With GGA-PBE, we obtain for a (010) slab of CuAl$_3$ (C2/m, no. 12) (film thickness 5.6 Å) (remark: doubtful: it includes the strain energy of another functional's geometry) a surface energy σ of 1.09 J/m2.

Calculations on a (11$\bar{2}$0) slab of InGaSb$_2$ (P3m1, no. 156) (film thickness 4.5 Å) with GGA-PBEsol yield a CBM depth below vacuum of 3.82 eV.

Calculations on the (010) surface of Ta3B4 (Immm) (4.9 Å film) with GGA-PBE yield a DOS near E$_F$ (about ±0.2 eV) of 0.688 states/eV per atom.

With HSE06 hybrid DFT, we obtain for tetragonal perovskite KNbO$_3$ a calculated largest E$_g$ near the Fermi energy of 2.900 eV and a calculated HOMO-LUMO gap of 2.900 eV.

With GGA-PBEsol, we obtain for a two-dimensional structure of NbSSe (remark: doubtful) an E$_{vac}$ − E$_F$ of 5.68 eV.

With PBE+D3(BJ), we obtain for a two-dimensional structure of BiSb$_3$S$_3$Te$_3$ (Cm, no. 8) (2 monolayers) (remark: doubtful) an ionization energy of 4.33 eV.

Calculations on NaNCO (Cm, no. 8) with GGA-PBE yield a mean clamped-ion dielectric constant of 2.143 and a directionally averaged long-wavelength refractive index of 1.464.

Calculations on the (100) surface of Nb2CrMnP2 (Pmn21) (7.0 Å film) with AM05 yield a net magnetization of 0.54 μB per atom.

Calculations on a neutral Li$_\text{i}$ center in 2H-CuInO$_2$ (pure-element reservoirs, 32-atom supercell) with GGA-PBEsol yield a formation energy of -0.52 eV.

Calculations on the (100) surface of IrCoNiSi6 (I4mm) (5.7 Å film) with GGA-PBE (remark: doubtful: it includes the strain energy of another functional's geometry) yield a surface energy σ of 1.53 J/m2.

Calculations on a W$_\text{Mo}$ center (site 1 of 2) in TiMo$_3$S$_8$ (P$\bar{6}$m2, no. 187) (substitution level 1/12) with HSE03 yield a calculated HOMO-LUMO gap of 0.041 eV.

Calculations on a Hg$_\text{Al}$ center (next to 6 Al and 6 W) in HfW$_3$Al$_2$C$_2$ (P3m1, no. 156) (substitution level 1/8) with DFT-LDA yield a DOS near E$_F$ (about ±0.4 eV) of 0.432 states/eV per atom.